DFT results

HSE06 predicts that PdSiTe4 (C2/m) has a calculated band gap including spin-orbit coupling of 0.00 eV.

r²SCAN gives rhombohedral Hf₃Ru₄In (R-3m) a calculated band gap including spin-orbit coupling of 0.00 eV.

HSE06 predicts that monoclinic SrRhSb (P2₁/c) has a calculated band gap including spin-orbit coupling of 0.00 eV.

r²SCAN predicts that orthorhombic Ca₆Au₅P (Cmmm) has a calculated band gap including spin-orbit coupling of 0.00 eV.

r²SCAN predicts that CuMnIrS4 (Imma) has a calculated band gap including spin-orbit coupling of 0.00 eV.

r2SCAN+rVV10 predicts that rhombohedral Th₂RuBr₂ (R-3m) has a calculated band gap including spin-orbit coupling of 0.00 eV.

r2SCAN+rVV10 predicts that rhombohedral ordered SnTe₀.₅S₀.₅ (R-3m) has a calculated band gap including spin-orbit coupling of 0.05 eV.

r²SCAN predicts that tetragonal YTiIr (P4/nmm) has a calculated band gap including spin-orbit coupling of 0.00 eV.

HSE06 predicts that monoclinic ordered Sr₀.₅Ca₀.₅Sb₂ (Pm) has a calculated band gap including spin-orbit coupling of 0.00 eV.

r²SCAN gives V2WMo (F-43m) a calculated band gap including spin-orbit coupling of 0.00 eV.

r²SCAN gives Ta5Nb6Pt (Immm) a calculated band gap including spin-orbit coupling of 0.00 eV.

r²SCAN predicts that cubic Ti₆Pt₇Al₁₆ (Fm-3m) has a calculated band gap including spin-orbit coupling of 0.00 eV.